First-principles data

When Rh2IrS6 (C2/m, monoclinic) is calculated with r2SCAN (remark: metallic, and in good metals electrons carry most of the heat), the K/μ is 1.70, the vl is 5.73 km/s, the transverse speed of sound is 3.29 km/s, the mean sound speed is 3.66 km/s, the Debye temp. is 429 K and the minimum lattice thermal conductivity is 1.1 W/m-K.
When La3Mg2Al (P-3m1, trigonal) is calculated with r2SCAN (remark: metallic, and in good metals electrons carry most of the heat), the K/μ is 1.60, the vl is 3.94 km/s, the transverse speed of sound is 2.30 km/s, the mean sound speed is 2.55 km/s, the Debye temp. is 245 K and the minimum lattice thermal conductivity is 0.49 W/m-K.
We ran r2SCAN on Y2CuAl (P4/mmm, tetragonal) (remark: metallic, and in good metals electrons carry most of the heat) and found that its K/μ is 1.71, its vl is 4.96 km/s, its transverse speed of sound is 2.84 km/s, its mean sound speed is 3.16 km/s, its Debye temp. is 334 K and its minimum lattice thermal conductivity is 0.75 W/m-K.
We ran r2SCAN on Ta4Nb4V (I4/mmm) (remark: metallic, and in good metals electrons carry most of the heat) and found that its K/μ is 3.56, its vl is 4.53 km/s, its transverse speed of sound is 2.05 km/s, its mean sound speed is 2.31 km/s, its Debye temp. is 264 K and its minimum lattice thermal conductivity is 0.71 W/m-K.